DFT results

CdZn4O5 in I-4m2 was studied in GW (G₀W₀@HSE06), where its calculated bandgap equals 2.27 eV.
Within HSE06 hybrid DFT, MgTlBi in F-43m is found to have a calculated bandgap of 0.56 eV.
Ba2CoAl in R3m was studied in BEEF-vdW, where its calculated bandgap equals 0.00 eV.
Within HISS, Nb2RuCu in P4/mmm is found to have a calculated bandgap of 0.00 eV.